First-principles data

r2SCAN+rVV10 gives orthorhombic SrSnO3(010) with a cubic C(100) overlayer a shortest distance across of 1.22 Å.